DFT results

amorphous In-Ga-O with In:Ga = 3:1, O atom (bonded to 3 In; to 3 In and 1 Ga without the defect; 2.95 Å from the defect) at an O vacancy holding one H (charge +1; as H on metal; the missing O was bonded to 4 In; nearest metals In at 2.2 Å, In at 2.4 Å, In at 2.6 Å, In at 2.7 Å and Ga at 2.9 Å) by HSE06 on r2SCAN geometries (remark: such values missed their lab check; a learned potential made the glass) => NQCC C_Q for ¹⁷O -3.42 MHz
V_O with added N near the a-Al$_{2}$O$_{3}$/a-InGaZnO$_{4}$ interface, at a depth of 6.6 Å in amorphous InGaZnO$_{4}$ from interface 2 by DFT-r2SCAN (remark: one site in one model; includes a wider rearrangement of the stack; its depth differs with its charge; not checked against measurements) => binding energy with respect to atomic N (positive = exothermic binding), q = +1 → +1 2.71 eV
tetragonal Nb$_{4}$N$_{3}$ (No. 139), vacancy-assisted Ta migration, on the Nb sublattice, in a pair with one Nb vacancy by DFT-r2SCAN (remark: not checked against measurements; activation energies built on it missed their lab check) => migration energy in the (001) plane 3.60 eV, upper bound on the migration barrier for three-dimensional diffusion 4.56 eV, E$_{saddle}$,max (solute hops) − E$_{min}$ (solute–vacancy pair) 3.60 eV
SiI3OCH(CH2N(CH3)2)(CH3) adsorbed on Ni/Si-terminated NiSi(111) precovered with 10.4 O per nm², A = 1.54 nm² by RPBE//rev-vdW-DF2 (remark: the same calculation in rev-vdW-DF2 missed its lab check on clean surfaces; the surface itself rearranges; the layer rearranges into a lower form than its reference; an adsorbed state may be short-lived; the layer has a lower arrangement that the search missed; may include a further rebuilding of the surface) => chemisorption or physisorption energy (negative if bound) -0.53 eV